Simulation summary

We ran r2SCAN+D3(BJ) on tetragonal NbTaAu6S8 in P-4m2, No. 115 and found that its hole effective mass (harmonic mean over directions) is 0.507 m_e and its frequency of the highest optical mode at Γ in the computed cell is 379.7 cm⁻¹.